DFT results

Task: estimate the PBE+U result for VTlLi₂O₄ [P2/c, #13].
Answer: largest local magnetic moment (spin contribution) 1.780 μB

Task: estimate the PBE+D3(BJ) result for MoTiSe₄ [P6̄m2, #187].
Answer: formation enthalpy -0.82 eV per atom